transition-state theory on rev-vdW-DF2//r2SCAN+rVV10 (no better than guessing on published processes) run on clean Mo(110) compared with amorphous SiO2 with an OH density of 4.1 nm⁻², initial uptake of triethylaluminium after the inhibitor aniline (100 Pa; a full layer wherever it stays), precursor partial pressure 10 Pa (remark: this method missed its lab check on sticking probabilities; first steps on ideal surfaces, not a film's selectivity; one patch of a glass that a learned potential made; the slab has a lower form; this approach missed its lab check on selectivity) finished: log10 of the ratio of the uptake rate on Mo(110) to that on SiO2 at 150 °C = -8.5, log10 of the ratio of the uptake rate on Mo(110) to that on SiO2 at 250 °C = -8.2, log10 of the ratio of the uptake rate on Mo(110) to that on SiO2 at 350 °C = -7.9